## monoclinic zirconium dioxide in P21/c, Al_Zr center, charge -1, atom: Zr with 7 O at 2.06 to 2.31 Å, 3.6 Å from the defect
r2SCAN ΔSCF results
remark: such values missed their lab check, which had only other elements
Zr 3d BE shift vs. pristine crystal: -0.38 eV
initial-state component of the zirconium 3d XPS chemical shift, referenced to the defect-free host: -0.38 eV
final-state contribution to the Zr 3d core-level shift relative to the perfect crystal: 0.00 eV

## HfZrO4 in Pc, interstitial H next to interstitial O, polar orthorhombic phase, Hf and Zr in alternate (001) planes, charge +1, on the O site with 2 Zr at 2.04 to 2.16 Å and 1 Hf at 2.13 Å, atom: Zr with 8 O at 2.10 to 2.34 Å, 2.1 Å from the defect
r2SCAN ΔSCF results
remark: such values missed their lab check, which had only other elements
Zr 3d BE shift vs. pristine crystal: 0.16 eV
initial-state component of the zirconium 3d XPS chemical shift, referenced to the defect-free host: 0.17 eV
final-state contribution to the Zr 3d core-level shift relative to the perfect crystal: -0.01 eV

## zirconium silicate (ZrSiO4) in I41/amd, v_Si-v_O, charge -2, atom: Zr with 7 O at 1.97 to 2.31 Å, 2.4 Å from the defect
r2SCAN ΔSCF results
remark: such values missed their lab check, which had only other elements
Zr 3d BE shift vs. pristine crystal: -0.94 eV
initial-state component of the zirconium 3d XPS chemical shift, referenced to the defect-free host: -0.97 eV
final-state contribution to the Zr 3d core-level shift relative to the perfect crystal: 0.03 eV

## layer of (100)-oriented o-Hf0.5Zr0.5O2 with an amorphous SiO2 underlayer, Zr atom (bonded to 6 O at 1.99 to 2.20 Å; 2.4 Å from the defect's centre; 3.8 Å into the orthorhombic Hf0.5Zr0.5O2 from the interface) at an O vacancy (charge +2; 3.0 Å into the orthorhombic Hf0.5Zr0.5O2 from the interface) in a stack
PBEsol ΔSCF on HSE06 geometries results
remark: atoms' shifts narrowly missed their lab check; one small model of the interface; the alloy is an ordered stand-in
core-level Zr 3d binding-energy shift (relative to the mean line inside the orthorhombic Hf0.5Zr0.5O2 without the defect): 0.28 eV
initial-state part of the Zr 3d shift (relative to the mean line inside the orthorhombic Hf0.5Zr0.5O2 without the defect): 0.27 eV
Zr 3d ΔBE, final-state part (ref. mean line inside defect-free o-Hf0.5Zr0.5O2): 0.01 eV